HSE06 run on monoclinic As2Te3, Ru(As) center, Wyckoff position 4i, 6-fold coordinated by Te, average bond length 2.87 Å (remark: a further charge may be stable; this method missed its lab check) finished: highest thermodynamically stable charge state = 0.00 e, lowest charge state that is stable = -1 e
r2SCAN+rVV10 run on pristine Cu(111), reaction [C6H6N]* + HfCp(NMe2)3 → NMe2* + [C6H6N]Hf(C5H5)(NMe2)2 (HfCp(NMe2)3 = (cyclopentadienyl)tris(dimethylamido)hafnium) at a full inhibitor layer of aniline (bound by aniline → C6H6N* + ½ H2; 5.4 per nm²), surface cell area 1.48 nm² (remark: not checked against measurements; a surface atom is drawn up, over an unknown barrier; an inhibitor lifts off the surface, over an unknown barrier; from a constrained structure, not a true saddle) finished: transition-state energy referenced to the reactants at infinite separation = 2.48 eV, energy barrier with respect to the adsorbed state = 3.12 eV